{"formula": "cuprite copper(I) oxide", "case": "point defect N_i, at the energy minimum of the migration path", "xc": "DFT (PBEsol)", "remark": "a rival form or path lies close; not checked against measurements", "V_rel (q = +1, EF = VBM) [Å3]": 1.6, "Ω_rel for q = +1 with EF at the conduction-band minimum [Å3]": 4.5}
{"formula": "Al-terminated NiAl(100) slab with adsorbed cyclo[C(CHCH2)CCCHCH]", "xc": "rev-vdW-DF2", "remark": "this method missed its lab check", "reaction energy of formation from gaseous CH4 and gaseous H2 [eV]": 6.37}
{"formula": "alpha-quartz SiO2", "sg": "P3221", "case": "interstitial B, net spin 0 μB at charge +1 and 1 μB at charge 0, in a metastable form at charge +1", "xc": "DD-r²SCAN", "remark": "one charge is never the lowest (negative U); such barriers missed their lab check, and real ones can be far lower", "nonradiative electron capture barrier in the Marcus approximation, charge state +1 before capture [eV]": 1.01}
{"formula": "wurtzite Zn0.67Mg0.33O containing 4.17 at.% strontium relative to total cations", "case": "zero pressure, single Zn30Mg16Sr2O48 SQS realization, uniform (no nucleation or domain walls) switching through the layered hexagonal structure", "xc": "r²SCAN+rVV10", "transition-state cell volume normalised by the number of cation sites [Å3]": 23.05, "c/a ratio at the transition state": 1.308, "calculated VBM–CBM gap (at the transition state) [eV]": 2.05}